DFT results

With transition-state theory on PBE0-D3(BJ), we obtain for the gas-phase reaction InH2(CF3) → InH + CHF3 (remark: not checked against measurements) a log10 of the high-pressure rate constant in s⁻¹ (400 °C) of -2.6.